[GGA-PBEsol] ZrCoSi(100) surface (Pnma), 12.8-Å-thick slab: average DOS within approximately ±0.2 eV of the Fermi level = 0.779 states/eV per atom
[GGA-PBEsol] Ti₃ZnAl (C2/c), substitutional mercury impurity at the aluminum site, 1 of 6 replaced: average DOS within approximately ±0.4 eV of the Fermi level = 0.949 states/eV per atom
[AM05] AgF₂(010) surface (Pbcn), 10.6-Å-thick slab: work function φ = 7.1 eV
[MS-B86bl] Ba₃SnCl₂(100) surface (Immm), 9.5-Å-thick slab: work function φ = 2.0 eV
[r²SCAN] TaV2Ge6 (C222), Hf substituting for V, 1 in 8: average DOS within approximately ±0.4 eV of the Fermi level = 0.408 states/eV per atom
[r2SCAN+D3(BJ)] Y₂S₃ (Pnma): formation enthalpy = -2.5 eV/atom [measured: Y2S3 (P21/m): formation enthalpy -1180 kJ/mol, or -2.446 eV/atom (298 K)]
[SevenNet-l3i5 (machine-learned potential)] Cs₃AlGa₂Bi₃H₃ (R3): V/N = 32 Å^3/atom
[PET-OMat-S (machine-learned potential)] GeSiCSn (Pm), neutral missing tin atom (site 2 of 2), 32-atom host supercell, chemical potentials taken from the elemental phases: defect formation energy = 0.0 eV
[r²SCAN] Mg₂Sc₃Hf (P4/mmm), neutral scandium interstitial, 24-atom host supercell, chemical potentials taken from the elemental phases (remark: doubtful): defect formation energy = 3.2 eV
[rMS-RPBEl] MgCd₂ZnO₄ (Cm), substitutional indium impurity at the magnesium site (site 1 of 2), 1 of 4 replaced (remark: doubtful: it includes the strain energy of another functional's geometry): substitutional energy = 2.5 eV
[HSE12s] CrAu₆In (P4/mmm) (remark: not the ground state): average DOS within approximately ±0.4 eV of the Fermi level = 0.284 states/eV per atom, spin polarisation near the Fermi level = 5.79 %, largest local spin magnetic moment μ_spin = 4.248 μ_B
[rVV10] Mg₂Al₂S₂Se₃ (P-3m1), sheet, number of layers: 2: CBM depth below vacuum = 3.7 eV
[GGA-PBEsol] KLaFe₂O₆ (P4/mmm): average DOS within approximately ±0.4 eV of the Fermi level = 0.305 states/eV per atom, spin polarisation near the Fermi level = -32.59 %, largest local spin magnetic moment μ_spin = 2.457 μ_B
[HSE06+D3(BJ)] gamma-InSe (R3m): theoretical widest band gap in the vicinity of the Fermi level = 1.129 eV, theoretical ε(lowest unoccupied) − ε(highest occupied) = 1.129 eV [measured: band gap 1.32 eV (rhombohedral, indirect)]
[GGA-PBEsol] NaYP2O7 (P21), Zn substituting for Na, 1 in 4: substitutional energy = 4.0 eV
[GGA-PBEsol] YRh4Ge2 (P42/mnm), (001) surface, 3.8 Å film: work function φ = 4.5 eV
[rev-vdW-DF2] Al₂Te₂ClI (P1): hole conductivity effective mass (directional harmonic mean) = 0.582 m_0
[vdW-DF-cx] ReO₃(10-10) surface (P6/mmm), 9.3-Å-thick slab: average DOS within approximately ±0.2 eV of the Fermi level = 0.380 states/eV per atom
[r²SCAN] Ti5Si4 (P41212), Zr substituting for Ti (14-fold site), 1 in 20: average DOS within approximately ±0.4 eV of the Fermi level = 0.594 states/eV per atom
[DD-PBE0] Cs3KAg2Sb2 (Pm), Hg substituting for Ag, 1 in 8 (remark: doubtful): theoretical widest band gap in the vicinity of the Fermi level = 0.703 eV, net magnetic moment of the simulation cell (spin only) = 1 μ_B
[GGA-PBEsol] Ir₂W₂PO₉ (Pm), mid pair (remark: doubtful): pair interaction energy (negative = attractive) = -0.680 eV
[r2SCAN+D3(BJ)] ScAgP2Se6 (P-31c), sheet, 1 layer: theoretical VBM–CBM gap = 1.9 eV
[r2SCAN+D4] La₅InTe₄ (I4/m), neutral indium interstitial, 30-atom host supercell, chemical potentials taken from the elemental phases: defect formation energy = 2.6 eV
[MS-PBEl] V₂Nb₂C₃Si (P3m1), substitutional tantalum impurity at the vanadium site (site 3 of 4), 25% Ta doping: average DOS within approximately ±0.4 eV of the Fermi level = 0.472 states/eV per atom
[SCAN0] AgSeF5 (Cc): theoretical widest band gap in the vicinity of the Fermi level = 5.854 eV, theoretical ε(lowest unoccupied) − ε(highest occupied) = 5.854 eV
[SevenNet-l3i5+D3(BJ) (machine-learned potential)] Mg₂ZnS₂Se (Cmc2₁), substitutional gallium impurity at the zinc site, 1 of 8 replaced: substitutional energy = 0.4 eV
[BEEF-vdW] Cs2HgClBr3 (Immm), (100) surface, 8.2 Å film (remark: doubtful: it includes the strain energy of another functional's geometry): surface formation energy = 0.2 J m-2
[r2SCAN+SOC] BaPdGa(001) surface (P2₁3), 10.2-Å-thick slab: work function φ = 2.8 eV
[SevenNet-l3i5 (machine-learned potential)] Ti₄Cr₃N₇ (I4mm) (remark: not the ground state): G_Hill = 107.0 GPa, E_VRH = 282.4 GPa, c11 = 433.9 GPa, c12 = 231.4 GPa, c13 = 147.2 GPa, c33 = 436.5 GPa
[PBEsol+DMFT] V2WSi5Ge (C2): largest persistent d-electron local moment in the paramagnet = 0.235 μ_B, largest instantaneous d-shell magnetic moment = 1.841 μ_B, quasiparticle mass enhancement = 1.199
[r²SCAN] RbKTeBr₄I₂ (Cm): V/N = 39 Å^3/atom
[HSE] CdZnS₂ (Cm), neutral missing sulfur atom (site 2 of 4), cell size N_atoms = 32: theoretical widest band gap in the vicinity of the Fermi level = 2.772 eV, theoretical ε(lowest unoccupied) − ε(highest occupied) = 2.772 eV